According to r2SCAN+rVV10 with HSE06 band edges, Pm-3m PbTiO3(100) on Pm-3m BaSnO3(110), fit 2 has a ΔEv (PbTiO3 relative to BaSnO3) of 0.682 eV and a ΔEc (PbTiO3 relative to BaSnO3) of 0.805 eV.